revTPSS run on BiGa2AlN4 in Aem2 finished: calculated band gap = 0.24 eV